First-principles data

* cubic GaAs, B_Ga-V_As complex, charge 0, spin 1/2, about Cs symmetry, nucleus: Ga with 4 As at 2.45 to 2.47 Å, 3.63 Å from the atom with the most spin, mean of 3 alike: DD-PBE0 on HSE06 geometries (remark: this charge is never the stable one) Voronoi spin population of the atom 0.039 electrons
* surface reaction SiH3Cl_ad → SiH3_ad + Cl_ad on Si-terminated NiSi2(111) in the presence of 15.6 coadsorbed Ni per nm², cell cross-section 1.15 nm^2: RPBE//rev-vdW-DF2 E_a from the adsorbed reactant 0.36 eV, activation energy of the reverse reaction from the separately adsorbed products 0.53 eV, transition-state level on the energy profile, with the gas-phase reactant as zero -0.53 eV
* a-Al3O3N, reaction Al-N + NH3 → Al-NH2 + H-N of one molecule with one Al-N bond, at one 1.88 Å bond picked for a low transition state and for a low product, with the attacked Al bonded to 4 O and 1 N, and the leaving N to 4 Al at angles of 89°, 109° and 110° to the bond, before the molecule comes: r2SCAN+rVV10 (remark: a learned potential made the glass) atoms-in-molecules (AIM) charge on the Al undergoing attack 2.49 e, QTAIM charge of the leaving N atom -2.37 e
* amorphous In-Ga-Zn oxide (In:Ga:Zn = 1:4:1), Ga atom (bonded to 5 O; 2.80 Å from the defect) at an O vacancy holding two H (charge +2; as one H on metal and a hydroxyl; the missing O was bonded to 1 In, 1 Ga and 1 Zn; nearest metals Ga at 2.0 Å, In at 2.2 Å, Zn at 2.2 Å, Ga at 3.2 Å and Ga at 3.8 Å): r²SCAN (remark: such values missed their lab check; a learned potential made the glass) gallium-71 quadrupolar coupling C_Q 17.5 MHz, electric-field-gradient (EFG) asymmetry η 0.17
* protonolysis reaction SiF(NH2)3(g) + NH3(g) → Si(NH2)4(g) + HF(g): transition-state theory with Eckart tunneling on r2SCAN-D4//ωB97X-D3(BJ) (remark: the same calculation in ωB97M-V missed its lab check on rates; part of the path wasn't followed, so the barrier may be higher) log10 of the high-pressure-limit rate constant (cm³ molecule⁻¹ s⁻¹) at 100 °C -27.3, log10 of the high-pressure-limit rate constant (cm³ molecule⁻¹ s⁻¹) at 200 °C -24.6, log10 of the high-pressure-limit rate constant (cm³ molecule⁻¹ s⁻¹) at 300 °C -22.8, log10 of the high-pressure-limit rate constant (cm³ molecule⁻¹ s⁻¹) at 400 °C -21.5
* lattice diffusion of C in Rh: r2SCAN+rVV10 (remark: the same calculation in r2SCAN missed its lab check) migration energy of the C interstitial 1.68 eV
* antipolar orthorhombic (Pbca) Hf0.5Zr0.5O2 with Gd on 12.5% of the cation sites and compensating vacancies on 3.12% of the O sites, clamped to the polar phase's (001) plane at 0% biaxial strain, in its own lowest orientation, one quasi-random Hf14Zr14Gd4O62 cell: LDA (remark: not checked against measurements) minimum pseudocubic lattice parameter 5.044 Å, intermediate pseudocubic lattice parameter 5.081 Å, longest edge of the pseudocubic cell 5.206 Å
* Si-O scission by HO2⁻(aq) (no O-O scission in the anion, SiO2 modeled as the cluster Si(OH)F2-OSi(OH)3), 1 M etchant, 3 more waters treated explicitly, associative channel: LC-ωPBE-D3(BJ)/SMD//B3LYP-D4 (remark: this method missed its lab check; the change with temperature is unreliable) log10 of the per-bond transition state theory rate in s⁻¹ at 80 °C in 1 M etchant 1.4
* amorphous In-Ga-Zn oxide (In:Ga:Zn = 4:1:1), H atom (of a hydroxyl; nearest O at 0.991 and 1.85 Å; its O has In at 2.14 Å (which has 5 O), In at 2.30 Å (5 O), In at 2.34 Å (5 O)) at an O vacancy holding two H (charge +2; as one H on metal and a hydroxyl; the missing O was bonded to 4 In; nearest metals In at 2.1 Å, In at 2.3 Å, In at 2.5 Å, In at 2.6 Å and Ga at 3.3 Å): LAK on r2SCAN geometries (remark: such values missed their lab check, which had only other elements; a learned potential made the glass) C_Q(²H) 0.217 MHz, electric-field-gradient (EFG) asymmetry η 0.07
* GaSb-I, V_Ga-H_i complex, charge -2, C3v symmetry, local vibrational mode: the highest of 2, mainly a stretch of Sb-H: r²SCAN kinetic energy distribution (KED) fraction for the H atom in the defect 0.99, angle of the mode eigenvector to a ⟨111⟩ axis at the defect's hydrogen atom 0 deg
* w-AlN, Be_Al-V_N complex, charge +2, Cs symmetry, atom: the defect's Be, with 3 N as neighbours: HSE06 at r2SCAN's lattice Einstein wavenumber ν̃_E in the stiffest direction with the remaining atoms held fixed (supercell of 72 sites, one k-point) 705 cm^-1
* Ge (space group Fd-3m), Bi on Ge's site at the Lomer edge dislocation, Burgers vector 1/2⟨110⟩, line along ⟨110⟩, glide plane (001), core structure: 5/7 ring, one defect per 16.1 Å of line: r²SCAN (remark: the crystal between the cell's cores is strongly sheared) shortest bond length of Bi at the dislocation core in the +1 charge state 2.77 Å, Löwdin atomic charge of Bi at the dislocation core (defect charge state +1) 0.28 e, lowest-energy site to core center distance (q = +1) 2.8 Å, Voronoi excess volume, before segregation, of its most favourable core site at charge +1 22.3 %